At the ωB97M-V//ωB97X-D3(BJ) level, the homogeneous gas reaction in which PtCl2(CO)2 oxidatively adds SiH2Cl2 to afford Pt(SiH2Cl)Cl3(CO)2 (remark: this method missed its lab check on activation energies; part of the path wasn't followed, so the barrier may be higher) shows an enthalpic barrier at 298 K from infinitely separated reactants along the singlet reaction path of 187.4 kJ/mol. According to PW6B95-D3(BJ)//ωB97X-D3(BJ), the gas-phase reaction Si(OCH3)3(CH2CH2CH3) + SiF(OH)(OSiH3)2 → Si(OCH3)2(CH2CH2CH3)(OSiF(OSiH3)2) + CH3OH (second reactant: a molecular model of a silanol beside a fluoride; surface modeled: silica) (remark: not checked against measurements) has an enthalpic barrier at 298 K from infinitely separated reactants along the singlet reaction path of 45.1 kJ/mol. At the ωB97M(2)//PBE0-D3(BJ) level, the gas-phase reaction Hf(MeCp)2Me(OMe) + H2O → Hf(MeCp)2(OH)(OMe) + CH4 (remark: not checked against measurements; the barrier from the reactants' complex may be much higher) shows an enthalpy of activation, ΔH‡, at T = 298 K for a single step, with separated reactants as the zero of enthalpy of 54.0 kJ/mol. At the ωB97M-V//ωB97X-D3(BJ) level, the homogeneous gas reaction in which CuCl oxidatively adds CH3OH to afford CuH(CH3O)Cl (remark: this method missed its lab check on activation energies) shows an activation enthalpy ΔH‡ at 298 K for the triplet pathway from isolated reactants of 279.2 kJ/mol. According to PBE0-D3(BJ), the gas-phase reaction Sn(OiPr)2 → SnH(OiPr) + Me2CO (remark: not checked against measurements; the saddle lies below the separated products) has a ΔH‡ (298 K), one step of 102.4 kJ/mol and a one-step entropy change on activation at 298 K and 1 bar of -7 J/(mol K). At the r²SCAN-D4//PBE0-D3(BJ) level, the gas-phase reaction Ge(NEt2)4 + H2O → Ge(NEt2)3(OH) + HNEt2 (remark: not checked against measurements; the barrier from the reactants' complex may be much higher) shows an enthalpy of activation, ΔH‡, at T = 298 K for a single step, with separated reactants as the zero of enthalpy of 62.1 kJ/mol. At the PBE0-D3(BJ) level, the gas-phase reaction SiI3OCH(CH3)2 → CH3CHCH2 + SiI3OH (remark: the same calculation in ωB97M-V missed its lab check on main-group barriers) shows an enthalpy of activation at 298 K for a single step of 211.1 kJ/mol and an activation entropy of an individual reaction step at 298 K and 1 bar of 16 J/(mol K). At the r²SCAN-D4//ωB97X-D3(BJ) level, the gas-phase insertion SiH3N(CH3)2 + SiF2 → CH3N(CH3)SiH2SiHF2 (remark: the same calculation in ωB97M-V missed its lab check on activation energies) shows an enthalpic barrier at 298 K from infinitely separated reactants along the singlet reaction path of 34.8 kJ/mol. At the rev-vdW-DF2//PBE0-D3(BJ) level, the gas-phase reaction Nb(CH3)3Cl2 → Nb(CH2)(CH3)Cl2 + CH4 (remark: the same calculation in ωB97M-V missed its lab check on main-group barriers) shows an enthalpy of activation at 298 K for a single step of 130.8 kJ/mol. According to ωB97M(2)//PBE0-D3(BJ), the gas-phase reaction Ti(OMe)4 + SiH4 → TiH(OMe)3 + SiH3(OMe) (remark: not checked against measurements; the saddle lies below the separated products; a lower saddle may have been missed) has an enthalpy of activation, ΔH‡, at T = 298 K for a single step, with separated reactants as the zero of enthalpy of 46.5 kJ/mol. At the CCSD(T)//ωB97X-D3(BJ) level, the formation of ScCl2 and HCl from ScCl3 and a free H atom via gas-phase abstraction (remark: the same calculation in ωB97M-V missed its lab check on activation energies; the saddle lies below the separated products; its basis overbinds saddles with such heavy atoms, so the barrier is probably too low) shows a ΔH‡ (298 K, doublet path, vs. separated reactants) of 20.0 kJ/mol. According to RPBE//PBE0-D3(BJ), the gas-phase reaction AlH2(iPr-amd) → AlH2(CH3) + CH3CH(CH3)NCNCH(CH3)CH3 (iPr-amd: N,N'-diisopropylacetamidinate) (remark: the same calculation in ωB97M-V missed its lab check on main-group barriers; a bond opens before this saddle, over an unknown barrier) has an enthalpy of activation at 298 K for a single step of 210.1 kJ/mol. At the r²SCAN-D4//ωB97X-D3(BJ) level, the gas-phase reaction Hf(CH3O)(MeCp)2(CH3) + HOSiH2OSiH2OH → Hf(OSiH2OSiH2OH)(MeCp)2(CH3) + CH3OH (second reactant: a molecular model of a pair of neighbouring silanols; surface modeled: silica) (remark: not checked against measurements; a proton relay through the neighboring OH wasn't searched, and can be far lower) shows an enthalpic barrier at 298 K from infinitely separated reactants along the singlet reaction path of -30.4 kJ/mol. According to CCSD(T)//PBE0-D3(BJ), the gas-phase reaction SbH2Ph → SbH + C6H6 (remark: not checked against measurements; the products need a change of spin) has a ΔH‡ (298 K), one step of 146.0 kJ/mol. According to ωB97M-V//PBE0-D3(BJ), the gas-phase reaction Te(OtBu)2 + NH3 → Te(NH2)(OtBu) + tBuOH (remark: not checked against measurements; the barrier from the reactants' complex may be much higher) has an enthalpy of activation, ΔH‡, at T = 298 K for a single step, with separated reactants as the zero of enthalpy of 89.9 kJ/mol, a Gibbs free energy of activation at 298 K and 1 bar (one step, relative to separated reactants) of 136 kJ/mol, a Gibbs free energy of activation at 500 K and 1 bar (one step, relative to separated reactants) of 167 kJ/mol and a Gibbs free energy of activation at 700 K and 1 bar (one step, relative to separated reactants) of 198 kJ/mol. At the CCSD(T)//PBE0-D3(BJ) level, the gas-phase reaction BH2(NMe2) → BH + HNMe2 (remark: not checked against measurements; the saddle lies below the separated products) shows a ΔH‡ (298 K), one step of 437.9 kJ/mol. At the PBE0-D3(BJ)//ωB97X-D3(BJ) level, the gas-phase abstraction Cu(iPr-amd) + H → Cu(CH3CH(CH3)NC(CH3)NC(CH3)CH3) + H2 (iPr-amd: N,N'-diisopropylacetamidinate) (remark: the same calculation in ωB97M-V missed its lab check on activation energies) shows a ΔH‡ (298 K, doublet path, vs. separated reactants) of -97.4 kJ/mol. According to PBE0-D3(BJ), the gas-phase reaction W(NtBu)2(NMe2)2 + NH3 → W(NtBu)2(NH2)(NMe2) + HNMe2 (remark: not checked against measurements; the barrier from the reactants' complex may be much higher) has an enthalpy of activation, ΔH‡, at T = 298 K for a single step, with separated reactants as the zero of enthalpy of 41.8 kJ/mol and a S(TS) − ΣS(separated reactants) at 298 K and 1 bar, one step of -169 J/(mol K). According to ωB97M(2)//PBE0-D3(BJ), the gas-phase reaction TiBr4 + H2 → TiHBr3 + HBr (remark: not checked against measurements) has an enthalpy of activation, ΔH‡, at T = 298 K for a single step, with separated reactants as the zero of enthalpy of 185.1 kJ/mol. According to CCSD(T)//PBE0-D3(BJ), the gas-phase reaction Zr(MeCp)2Me(OMe) + HF → Zr(MeCp)2MeF + MeOH (remark: not checked against measurements; the reactants first form a complex; the barrier from the reactants' complex may be much higher) has an enthalpy of activation, ΔH‡, at T = 298 K for a single step, with separated reactants as the zero of enthalpy of -27.6 kJ/mol. According to r²SCAN-D4//ωB97X-D3(BJ), the formation of WF5 and HF from WF6 and a free H atom via gas-phase abstraction (remark: the same calculation in ωB97M-V missed its lab check on activation energies; strong spin-orbit coupling is left out) has a ΔH‡ (298 K, doublet path, vs. separated reactants) of 37.9 kJ/mol. According to PBE0-D3(BJ), the gas-phase reaction Al(C2H5)2(dmap) → AlH(C2H5)(dmap) + C2H4 (dmap: 1-dimethylamino-2-propoxide) (remark: the same calculation in ωB97M-V missed its lab check on main-group barriers) has an enthalpy of activation at 298 K for a single step of 197.0 kJ/mol and an activation entropy of an individual reaction step at 298 K and 1 bar of -9 J/(mol K). According to PBE0-D3(BJ), the gas-phase reaction CH3NHCH2CH2N(CH3)CH3 → CH3NHCHCH2 + HN(CH3)2 (remark: the same calculation in ωB97M-V missed its lab check on main-group barriers) has an enthalpy of activation at 298 K for a single step of 253.4 kJ/mol and an activation entropy of an individual reaction step at 298 K and 1 bar of -6 J/(mol K). According to PBE0-D3(BJ)//ωB97X-D3(BJ), the gas-phase reaction CH3CH2SH + Si(OCH3)(OSiH3)3 → Si(OH)(OSiH3)3 + CH3CH2SCH3 (second reactant: a molecular model of a methoxy group; surface modeled: silica) (remark: not checked against measurements) has an enthalpic barrier at 298 K from infinitely separated reactants along the singlet reaction path of 263.2 kJ/mol.